Calculated properties

Q: What does DFT-LDA give for the (010) face of N6 Sc5 Zr1 in No. 12 (14.3 Å film)?
A: The work function is 2.73 eV.

Task: estimate the BEEF-vdW result for the (101) face of Ge3 Nb4 Ta1 in No. 140 (9.1 Å film) (remark: doubtful: it includes the strain energy of another functional's geometry).
Answer: surface energy 1.93 J/m2

Q: What does r2SCAN meta-GGA give for neutral V<sub>Ga</sub> in Ga1 Mg1 Pt2 in No. 194 (32-atom cell)?
A: The density of states within about 0.4 eV of the Fermi level is 0.373 states/eV per atom.

Task: estimate the MACE-MPA-0 (machine-learned potential) result for Hf3 Ni2 Ru4 Sc3 in No. 139.
Answer: transverse speed of sound in a polycrystal 2.704 km/s and elastic Debye temperature 352.5 K

Task: estimate the DFT (PBEsol) result for a neutral O vacancy (site 1 of 7) in Mg3CdZn3O7 in Cm (28-atom cell, from the pure elements).
Answer: formation energy 3.29 eV

Task: estimate the r2SCAN-L result for S3 Se5 Ta2 W2 in No. 156.
Answer: density of states within about 0.4 eV of the Fermi level 0.343 states/eV per atom

Q: What does AM05 give for InGaAl2O6 in R-3?
A: The calculated widest gap near the Fermi level is 3.162 eV and the calculated gap between filled and empty levels is 3.162 eV.

Task: estimate the DFT-LDA result for Ni1 Si2 Y2 in No. 12.
Answer: density of states within about 0.2 eV of the Fermi level 0.804 states/eV per atom